Calculations on orthorhombic ordered K0.5Na1.5O (space group Imma) with MACE-MPA-0 (machine-learned potential) yield a volume of 19 Å³/atom.

Calculations on the Fe_Ti defect (12-fold site) in orthorhombic Ti3B4 (space group Immm) (6.67% Fe-doped) with DFT-PBEsol yield a near-Fermi-level density of states (DOS, window half-width ≈ 0.4 eV) of 0.430 states/eV per atom, a spin polarization near the Fermi level of 2.19 %, a total spin moment per cell of 0.828 μB and a largest local spin magnetic moment μ_spin of 0.910 μB.